At the PBE level, a neutral S-on-Ge antisite (next to 2 S and 1 Te) in Ge2STe (Cm) (36-atom cell, from the pure elements) (remark: doubtful) shows a ΔEf of 0.93 eV.